First-principles data

Within LDA, Na2MgGeS4 (I-42m) is found to have a CBM effective mass of 0.53 m₀.

ScCa$_2$TaO$_6$ (P4/mmm, tetragonal) was studied in PBEsol, where its calculated min. direct gap equals 1.937 eV.

NaHSe (C2/m, monoclinic) was studied in optB88-vdW, where its highest Γ-point phonon frequency of the simulation cell equals 2252 cm-1 and its energy per atom referenced to the P4/nmm structure equals 42.80 meV/atom.

Pd9InSn2 (P4/mmm) (on the lattice of Ni9InSn2) was studied in PBEsol, where its calculated VBM–CBM gap equals 0.00 eV.

Cu6SnWS8 (F-43m) was studied in MACE-MPA-0 (machine-learned potential) (remark: without LO-TO splitting), where its highest phonon wavenumber at q = 0 (without LO–TO splitting) equals 416 cm-1.

MgAl$_2$HfO$_6$ (R3, rhombohedral) was studied in PBEsol, where its C$_{33}$ equals 277.9 GPa, its C$_{44}$ equals 100.8 GPa, its ν$_{VRH}$ equals 0.268, its v$_L$ (polycrystal) equals 7.376 km s⁻¹, its isotropic aggregate V$_S$ equals 4.151 km s⁻¹ and its Debye temperature Θ$_D$ from the average sound velocity equals 644.8 K.

Within PBEsol, CsRb$_2$ReO$_4$ (I-42m, tetragonal) is found to have an E$_f$ of -1.68 eV/atom.

Within PBEsol, DyRuNi (Imma, orthorhombic) (-1.2% biaxial strain in the (100) plane) (remark: doubtful: the cells may be in different spin or electronic states, so their differences needn't come from the stated change) is found to have a net spin moment of 1.63 μB/atom.

Co4AuSn5 (P4/mmm) (on the lattice of Co4AuGa5) was studied in r²SCAN, where its reflectance R at λ = 589 nm equals 54.48 %, its n(589 nm) equals 2.417, its absorption index k at 589 nm equals 3.093, its n(193 nm) equals 2.439 and its absorption index k at 193 nm equals 2.313.

Within HSE06, La$_2$Ni$_4$AlSi$_3$ (P-4m2, tetragonal) is found to have a mean density of states in a window of roughly ±0.2 eV centred on E$_F$ of 0.478 states/eV per atom.

Within SCAN, a freestanding sheet of Sb$_4$S$_3$Se$_3$ (+1% biaxial strain in its plane) (remark: doubtful) is found to have an electron affinity (EA) of 4.56 eV.

VFe$_2$Pt$_2$ (C2/m, monoclinic) (+1% uniaxial strain along [010]) was studied in PBEsol (remark: doubtful), where its maximum first-shell Fe–neighbour separation r$_{max}$ equals 2.703 Å and its strain averaged over the two transverse directions equals -0.400 %.

Cu$_2$SnTe$_3$ (Cc, monoclinic) was studied in LDA, where its calculated VBM–CBM gap equals 0.00 eV.

LaYO$_3$ (Pm-3m, cubic) was studied in PBEsol, where its calculated min. direct gap equals 2.045 eV.

Within PBEsol, Hg$_2$Zn$_5$S$_5$Se$_2$ (R3m, rhombohedral) (+1.6% biaxial strain in the (0001) plane, other dimensions held) is found to have a m$_h$* (harmonic average over directions) of 0.258 m₀, a total energy per atom referenced to zero strain of 4.803 meV/atom and an average of the two in-plane principal stresses (tension taken as positive) of 2.280 GPa.

Cu$_3$AsS$_4$ (P-43m, cubic) was studied in TM (remark: doubtful: it includes the strain energy of another functional's geometry), where its E$_f$ equals -0.15 eV/atom. Experiment gives Cu3AsS4 (phase not stated) a formation enthalpy of -172.2 kJ/mol (298 K, EMF).